Bi2SSeTe in C2/m by PET-OMat-S+D3(BJ) (machine-learned potential) => volume 29 Å³/atom
MnS6Y2Zr in R3, (10-10) plane strained biaxially by -1.6% by GGA-PBEsol => net magnetic moment 0.5 μB/atom